Crystal  Symmetry  Theory  Incompressibility [GPa]
rhombohedral CdSnAsBi  R3m  PET-OMAD-S (machine-learned potential)  38
monoclinic Ga3As2Sb  Pm  PBE  54
Al4AsSb2P  Pm  PBE  59
cubic PbGe  F-43m  LDA  45